Calculations on a ferroelectric Pca2_1 Hf0.5Zr0.5O2(001) film sandwiched between N-terminated TiN(111) electrodes under short-circuit conditions (4 cation planes thick, ordered alloy, rock-salt TiN strained to fit the film, abrupt single-domain model, polarization counted from cubic fluorite, polarity named as it started, at the interface that the polarization points toward) with r2SCAN+rVV10 (remark: not checked against measurements; the film didn't stay uniform, so its phase and any polarization are only the starting ones; an electrode reconstructed; the film reconstructed here) yield an areal density of Hf(film)–Ti(electrode) contacts of 11.4 per nm², a shortest distance from a film hafnium atom to an electrode titanium atom of 3.20 angstrom and an average Hf(film)–Ti(electrode) contact distance of 3.52 angstrom.